Within r²SCAN, BaSr4Au2O8 (space group I4/mmm, tetragonal) is found to have a density-of-states mass of the electrons of 0.60 mₑ, an electron mass in the lightest direction of 0.43 mₑ, an electron mass in the heaviest direction of 1.24 mₑ, an electrons' distance to the next band at their edge of 1.45 eV, a density-of-states mass of the holes of 1.75 mₑ and a hole mass in the lightest direction of 1.35 mₑ.

Within HSE06, Cs4Th3O8 (space group R-3m) is found to have a calculated least direct gap of 3.37 eV.

Within r²SCAN, RbNaZnTe2 (space group Cmc21, orthorhombic) is found to have an electronic permittivity of 4.44.

Within r²SCAN, Cd2PI (space group Pna21, orthorhombic) is found to have a volume of 32 Å³ per atom.

CaCdPb (space group P-62m, hexagonal) was studied in r²SCAN, where its net magnetic moment equals 0.0 μB per atom.

Within r²SCAN, NbOF2 (space group C2, monoclinic) is found to have a density of 4.54 g/cm³, an energy above competing phases of 154 meV/atom and a cohesive energy of 5.74 eV/atom.

Within PBEsol, Zr3Sb (space group I-4, tetragonal) is found to have a net magnetic moment of 0.0 μB per atom.

rhombohedral chromic sulfide was studied in r²SCAN (remark: the magnetic order is undecided), where its net magnetic moment equals 0.0 μB per atom.

Within r²SCAN, Na2BaZrS4 (space group I-42d) is found to have a formation energy of -1.8 eV per atom.

Within a learned potential, on a structure that the potential relaxed and DFT didn't, ScMg2Al3 (space group P-3m1) is found to have a volume by a learned potential, on a structure that it relaxed and DFT didn't of 18.74 Å³ per atom, a formation energy by a learned potential, on a structure that it relaxed and DFT didn't of -0.221 eV per atom and an energy above rivals by a learned potential, on a structure that it relaxed and DFT didn't of 84 meV per atom.

RhSeCl (space group P63mc, hexagonal) was studied in r²SCAN+rVV10, where its mean electron effective mass equals 1.02 electron masses.

MgPtGe (space group Pnma, orthorhombic) (without spin polarization) was studied in r²SCAN, where its volume equals 17 Å³ per atom.